Computed values

Q: What does PBEsol give for La3Cu2Zn7 (space group C2/m) (remark: doubtful: it relaxed to a cell whose proportions differ from the given one's by over 8%)?
A: The ΔE_f is -0.3 eV per atom.

Task: estimate the HSE06 result for cubic RuTa3 (space group Fm-3m, #225) (remark: doubtful: it includes the strain energy of another functional's geometry).
Answer: ΔE_f -0.3 eV per atom